Calculated properties

crystal; symmetry; case; method; remark; isotropic ¹⁷O HFCC [MHz]; anisotropic ¹⁷O hyperfine coupling constant b (A∥ = a + 2b) [MHz]; quadrupolar coupling constant χ of oxygen-17 [MHz]; η_Q; local spin population from Voronoi analysis [electrons]; spin-up minus spin-down s occupation in the atom's PAW sphere [electrons]
monoclinic HfO2; P21/c; C on O's site next to interstitial Cu, charge 0, spin 1/2, on the O site with 4 Hf at a mean 2.20 Å, about C1 symmetry, nucleus: O with 1 Cu at 1.98 Å and 3 Hf at 2.11 to 2.20 Å, 3.04 Å from the atom with the most spin; HSE06; -; -4.78; -3.51; -1.77; 0.57; 0.017; 0.001
monoclinic zirconia; P21/c; magnesium atom occupying a zirconium lattice site next to a vacant oxygen site, charge +1, spin 1/2, on the O site with 3 Zr at a mean 2.09 Å, about C1 symmetry, nucleus: O with 2 Zr at 2.01 to 2.12 Å and 1 Mg at 2.12 Å, 2.57 Å from the atom with the most spin; HSE06; this charge is never the stable one; -18.0; -12.4; 1.64; 0.46; 0.071; 0.003
theta-alumina; -; gallium atom occupying an aluminum lattice site next to a magnesium atom occupying an aluminum lattice site, charge +1, spin 1, on the Al site with 4 O at a mean 1.77 Å and the Al site with 6 O at a mean 1.93 Å, about C1 symmetry, nucleus: O with 3 Al at 1.77 to 1.87 Å, 2.63 Å from the atom with the most spin; HSE06; -; -5.13; -5.17; 3.81; 0.38; 0.057; 0.002